Computed values

When NbSc2B5 (Cmcm) is calculated with r2SCAN, the bulk modulus is 191 GPa.